compound, space group, system, theory, remark, result
OH on S's site in free-standing monolayer WSSe (Janus 2H), -, -, HSE, not checked against measurements, "formation energy when neutral (from O2 gas, H2 gas and α-S) 0.39 eV"
homogeneous gas reaction in which HfH3(CH3O) and BH3 swap ligands to yield HfH4 and BH2OCH3, -, -, collision-limit rate theory on ωB97M-V//ωB97X-D3(BJ), "not checked against measurements; no saddle was found, and the real rate may be far lower; the pair may be trapped as a complex", decadic logarithm of an upper limit on the reaction rate constant in cm³ per molecule per second at 100 °C in the high-pressure limit -19.2; decadic logarithm of an upper limit on the reaction rate constant in cm³ per molecule per second at 200 °C in the high-pressure limit -17.1; decadic logarithm of an upper limit on the reaction rate constant in cm³ per molecule per second at 300 °C in the high-pressure limit -15.7; decadic logarithm of an upper limit on the reaction rate constant in cm³ per molecule per second at 400 °C in the high-pressure limit -14.8
"Al(OH)2(H2O)–NHAl(OH)2(H2O) + H2O (aqueous Al–N cleavage assisted by NH3, AlN cluster model)", -, "3 additional explicit water molecules, 1 M etchant, hydrolysis", r²SCAN-D4/SMD//B3LYP-D4, "this method missed its lab check; includes the metal's uptake of water; the metal may hold too few waters; forms with a further bridge, which can be much lower, were left out", "Gibbs free energy of activation for Al–N bond cleavage at 25 °C relative to the separated reactants 11.2 kJ mol⁻¹; relative free energy of the product complex (PC) at 25 °C, with the sum of the isolated reactants set to zero -83.2 kJ mol⁻¹"
SiH2I2 on the bare (111) surface of bixbyite In2O3, -, "coverage 0.56 per nm², reacted: split into SiH2I (on O) and I (on In), 1 I-Si bond opened", rev-vdW-DF2//r²SCAN+rVV10, not checked against measurements; other products may be lower, reactive adsorption energy relative to the gas-phase molecule (negative = exothermic) -3.32 eV
an O vacancy with added F near the interface of amorphous Hf0.5Zr0.5O2 on amorphous SiO2, -, 1.2 Å into the amorphous Hf0.5Zr0.5O2 from interface 1, r²SCAN, one site in one model; a nearby site is lower; a lower state of another sort isn't counted; a lower structure may be missing; not checked against measurements, "energy required to remove the F atom to a free atom, with the Fermi level at the VBM of amorphous Hf0.5Zr0.5O2 3.81 eV; binding energy of F relative to a free F atom (positive if bound), Fermi level at midgap of amorphous Hf0.5Zr0.5O2 5.92 eV"
the reaction CCHCHCHCC* + O* → CCCHCHCC* + OH* on Ir(100), -, -, r²SCAN+rVV10//rev-vdW-DF2, not checked against measurements, reaction energy with each species adsorbed separately -0.50 eV
SiH4(ads) → SiH3(ads) + H(ads) on Ru(0001) at a F precoverage of 11.8 nm⁻², -, surface cell area 1.02 nm², harmonic transition-state theory on optB88-vdW//rev-vdW-DF2, "the same calculation in rev-vdW-DF2 missed its lab check on clean surfaces' barriers; the barrier may be too high, as the path starts above the reactants' lowest state; the layer rearranges into a higher form than its reference, and a lower one may exist; a lower path, on which other bonds change too, may exist; the barrier may be too low, as DFT didn't follow the whole path", lg(k_fwd/s⁻¹) at 200 °C 4.3; lg(k_fwd/s⁻¹) at 300 °C 6.0; lg(k_fwd/s⁻¹) at 400 °C 7.1
gas-phase product complex Mo(N(CH3)2)3(HCOO)·HN(CH3)2 from the protonolysis Mo(N(CH3)2)4 + HCOOH, -, spin multiplicity 1, PBE0-D3(BJ)//ωB97X-D3(BJ), not checked against measurements, ΔH(298 K) relative to separated reactants -89.6 kJ mol⁻¹
bare amorphous HfO2, -, "Cl atom (bonded to Hf of the surface) of reacted HCl (split into Cl (on Hf) and H (on O)), coverage 0.84 per nm²", r²SCAN on r²SCAN+rVV10 geometries, "one small patch, and a learned potential made the glass; other products may be lower", "Bader effective charge of chlorine in the ground state -0.67 e; Cl Bader charge (core-hole state, incl. hole charge) 0.08 e; extra electrons in the adsorbate's Bader volumes with the core hole relative to the ground state (overestimate of charge transfer) 0.25"
GaN (gallium nitride), -, "In_Ga–Li_Ga complex, charge -1, spin 1/2, about Cs symmetry, nucleus: Ga with 4 N at 1.88 to 1.97 Å, 3.85 Å from the atom with the most spin, mean of 2 alike", DD-PBE0 on HSE06 geometries, -, ⁶⁹Ga quadrupole coupling constant -19.9 MHz; Voronoi atomic spin population ρ -0.001 electrons
rutile SnO2, P42/mnm, "N on O's site next to N on O's site, charge 0, spin 1, about C2h symmetry, nucleus: O with 3 Sn at 2.04 to 2.08 Å, 2.66 Å from the atom with the most spin, mean of 2 alike", DD-PBE0 on HSE06 geometries, -, isotropic hyperfine interaction with the oxygen-17 nucleus 2.81 MHz; A_dip(¹⁷O) (A∥ = A_iso + 2A_dip) -0.59 MHz; quadrupolar coupling constant χ of oxygen-17 6.24 MHz; Voronoi atomic spin population ρ 0.000 electrons
"HfO2 (monoclinic, (001) orientation) on SiO2 (amorphous)", -, O atom (bonded to 3 Hf at 2.05 to 2.14 Å; 0.4 Å from the defect's centre; 3.2 Å into the monoclinic HfO2 from the interface) at an O vacancy (charge +2; 3.5 Å into the monoclinic HfO2 from the interface) in a stack, HSE06 ΔSCF, atoms' shifts narrowly missed their lab check; one small model of the interface; atoms move off their sites; the defect has rebonded away from its first site, O 1s BE shift vs. the same atom without the defect 1.22 eV
CH3N(CH)CH2 adsorbed on the Al-terminated Ni2Al3(10-11) surface, -, -, rev-vdW-DF2, -, shortest C–Al bond length between adsorbate and surface 1.96 Å; shortest N–Al bond length between adsorbate and surface 2.08 Å; longest C–N bond in the adsorbed species 1.50 Å
an extra Sb atom in amorphous TiB2, -, "relaxed from the largest voids, mean over sites", PBEsol on r²SCAN geometries, "not checked against measurements; a learned potential made the glass; an estimate, as the glass settled further at some sites; the glass settled further at some sites", solution energy relative to bulk Sb 1.37 eV
pristine AlN (10-10) facet, -, "Cl atom (bonded to N of the surface) of reacted Cl2 (split into Cl (on Al) and Cl (on N)), surface coverage 1.08 nm⁻²", HSE06 ΔSCF on r²SCAN+rVV10 geometries, "its lab check passed, but had no case like this; other products may be lower; less sure, as electrons probably drifted into a level that the hole pulls down", "Cl 2p3/2 BE (vs. E_vac of the adsorbate-free surface, one-point calibration to experiment) 205.61 eV"
O dangling bond backed by one Si near the interface of SiO2 on Si0.75Ge0.25(110) with the in-plane lattice constant of Si, -, "5.7 Å into the amorphous SiO2 from interface 1, total charge 0, reaction: O-H + H′2 → O-H′ + HH′", r²SCAN+rVV10, one path at one site in one model; the same calculation in HSE06 missed its lab check, forward barrier height 2.72 eV; reverse activation energy 2.72 eV; energy change of the reaction (products minus reactants) 0.00 eV